Hg2NiTeO6 (R-3), neutral Hg vacancy, 40-atom cell, from the pure elements / r2SCAN meta-GGA (remark: not the ground state) / energy of formation 3.20 eV
InGa$_{3}$As$_{2}$Sb$_{2}$ (Pmm2) / GGA-PBEsol / density of states within about 0.4 eV of the Fermi energy 0.047 states/eV per atom